Calculated properties

| crystal | symmetry | method | Im(ñ) of the film at 633 nm | thin-film refractive index (n) at λ = 633 nm |
|---|---|---|---|---|
| MgHfN2 | R-3m, no. 166 | r²SCAN with the gap of HSE06, with independent particles | 0.00 | 2.71 |